Simulation summary

Task: estimate the r²SCAN shifted to the HSE06 gap result for K<sub>2</sub>NaSnF<sub>8</sub> [P2/m].
Answer: zero-frequency electronic refractive index 1.38, ε<sub>inf</sub> 1.92, n at 589 nm 1.40, long-wavelength birefringence 0.103, birefringence at 589 nm 0.121 and Abbe value 46